Calculated properties

We ran DFT (PBEsol) on the band of the Mg-O stretch of OH2 bonded to Mg (one mode per cell) at the reacting site before the step Mg-O-H* + Hf(NMe2)4 → Mg-O-Hf(NMe2)3* + HNMe2 (earlier: MgCp2 binds at O-H and loses Cp as CpH, then H2O replaces the grafted group's Cp with OH, releasing CpH) on hydroxylated (101) face of α-cristobalite SiO2 with 4.9 OH nm⁻² present as single silanols (cell covering 1.6 square nanometres) (remark: other bonds also changed, which the equation doesn't show) and found that its average interatomic distance in the bonds that stretch is 1.995 angstrom.